formula & symmetry & case & theory & remark & result & measured \\
\hline
orthorhombic Y$_3$Mn$_4$Sn$_4$ & Immm & - & DFT (PBEsol) & - & volume 20.7 Å³/atom & - \\
ilmenite-type ZnGeO3 & R-3 & - & evGW@r2SCAN & - & computed largest energy gap near the Fermi level 5.339 eV; computed ε(lowest unoccupied) − ε(highest occupied) 5.339 eV & - \\
orthorhombic CaZnIn$_2$N$_2$ & Imma & - & DFT (r2SCAN) & - & average distance d$_{avg}$ from Zn to the 5 nearest atoms 2.405 Å & - \\
trigonal MgCd$_2$S$_3$(10$\bar{1}$0) & P$\bar{3}$m1 & slab thickness = 9.8 Å & hybrid DFT (HSE06) & - & surface energy per unit area 0.91 J m-2 & - \\
tetragonal LaTi$_2$Ga$_4$(100) & I4/mmm & slab thickness = 6.8 Å & DFT (r2SCAN) & - & surface energy per unit area 1.41 J m-2 & - \\
orthorhombic AgCuIn$_4$ & Fmmm & neutral Cu vacancy defect, 24 atoms per supercell, pure elements as reference & AM05 & doubtful: it includes the strain energy of another functional's geometry & defect formation enthalpy ΔH$_f$ 0.34 eV & - \\
rhombohedral Ag$_3$TiF$_7$ & R3m & neutral Ar at an interstitial site, supercell size: 33 atoms & DFT (r2SCAN) & - & largest displacement of a host atom 2.223 Å & - \\
monoclinic In$_6$Al$_2$P$_5$Sb$_3$ & Pm & substitutional Ru on the In site (site 5 of 6), site fraction 1/12 & hybrid DFT (HSE06) & - & computed ε(lowest unoccupied) − ε(highest occupied) 0.000 eV & - \\
Y6RhTe2 & P31m & neutral Te interstitial, 27-atom cell, from the pure elements & DFT (PBEsol) & - & defect formation enthalpy ΔH$_f$ 0.21 eV & - \\
monoclinic WMo$_4$S$_{10}$ & Cm & freestanding sheet, 2-layer & HSE12 & - & computed band-gap energy 1.86 eV & Mo0.8W0.2S2 (alloy): optical gap = 1.82 eV (band-gap emission energy, mechanically exfoliated monolayer, photoluminescence) \\
hexagonal ScAuAl & P$\bar{6}$2c & - & HISS & - & volume 18.4 Å³/atom & - \\
tetragonal Cs$_2$BaSrTe$_2$F$_2$ & P4mm & - & DFT (r2SCAN) & - & computed band-gap energy 1.44 eV & - \\